Computed values

When LaPt4Al [Cmmm] is calculated with DFT-r2SCAN, the permittivity at 633 nm (ε1) is -4.3 and the permittivity at 633 nm (ε2) is 21.
When La4InSnN [Cmcm] is calculated with DFT-r2SCAN, the permittivity at 633 nm (ε1) is 2.1 and the permittivity at 633 nm (ε2) is 13.
When LaAg2Zn10 [Fmmm] is calculated with DFT-r2SCAN, the permittivity at 633 nm (ε1) is -14 and the permittivity at 633 nm (ε2) is 29.
We ran r2SCAN+rVV10 on TaSeBr [C2/m] and found that its permittivity at 633 nm (ε1) is 7.9 and its permittivity at 633 nm (ε2) is 3.5.
We ran DFT-r2SCAN on PtGa [Pnma] and found that its permittivity at 633 nm (ε1) is -2.4 and its permittivity at 633 nm (ε2) is 16.
We ran DFT-r2SCAN on LaAuSi [Immm] and found that its permittivity at 633 nm (ε1) is 2.7 and its permittivity at 633 nm (ε2) is 13.
When Pt2Cu3 [R-3m] is calculated with DFT-r2SCAN, the permittivity at 633 nm (ε1) is -15 and the permittivity at 633 nm (ε2) is 16.
When Y8CO4N3 [R-3m] is calculated with DFT-r2SCAN, the permittivity at 633 nm (ε1) is -1.4 and the permittivity at 633 nm (ε2) is 0.89.
We ran DFT-r2SCAN on CaNiAgGe [P4/nmm] and found that its permittivity at 633 nm (ε1) is -6.8 and its permittivity at 633 nm (ε2) is 11.
We ran DFT-r2SCAN on Sc2NiRh [Fm-3m] and found that its permittivity at 633 nm (ε1) is -3.2 and its permittivity at 633 nm (ε2) is 8.4.
When Mg15Ag [P-6m2] is calculated with DFT-r2SCAN, the permittivity at 633 nm (ε1) is -34 and the permittivity at 633 nm (ε2) is 10.
We ran DFT-r2SCAN on Ca2MgPd4As3 [P-4m2] and found that its permittivity at 633 nm (ε1) is -4.3 and its permittivity at 633 nm (ε2) is 9.0.
We ran DFT-r2SCAN on SrAg3Au9 [C2/m] and found that its permittivity at 633 nm (ε1) is -13 and its permittivity at 633 nm (ε2) is 9.2.
We ran DFT-r2SCAN on Zr6Zn5Al [Immm] and found that its permittivity at 633 nm (ε1) is 7.7 and its permittivity at 633 nm (ε2) is 30.
When Ca2PtAu3Ga4 [P-4m2] is calculated with DFT-r2SCAN, the permittivity at 633 nm (ε1) is -14 and the permittivity at 633 nm (ε2) is 15.
When CaAuGe [Imm2] is calculated with DFT-r2SCAN, the permittivity at 633 nm (ε1) is 14 and the permittivity at 633 nm (ε2) is 16.
We ran DFT-r2SCAN on Ni3Ir2 [R-3m] and found that its permittivity at 633 nm (ε1) is -16 and its permittivity at 633 nm (ε2) is 29.
When BaIn6Bi2 [P4/mmm] is calculated with r2SCAN+rVV10, the permittivity at 633 nm (ε1) is -23 and the permittivity at 633 nm (ε2) is 28.
We ran DFT-r2SCAN on YAgSi [P-62m] and found that its permittivity at 633 nm (ε1) is 8.4 and its permittivity at 633 nm (ε2) is 17.
When La3Ru8P8 [P4/mmm] is calculated with DFT-r2SCAN, the permittivity at 633 nm (ε1) is 5.6 and the permittivity at 633 nm (ε2) is 14.
We ran DFT-r2SCAN on W7Mo [Im-3m] and found that its permittivity at 633 nm (ε1) is 5.7 and its permittivity at 633 nm (ε2) is 26.
We ran DFT-r2SCAN on Tm2AlSi2 [Immm] and found that its permittivity at 633 nm (ε1) is 5.6 and its permittivity at 633 nm (ε2) is 20.
We ran DFT-r2SCAN on Sc4Pd5Pt4 [I4/m] and found that its permittivity at 633 nm (ε1) is 3.1 and its permittivity at 633 nm (ε2) is 23.
When Sc2Ni9Sn [P4/mmm] is calculated with DFT-r2SCAN, the permittivity at 633 nm (ε1) is -6.7 and the permittivity at 633 nm (ε2) is 28.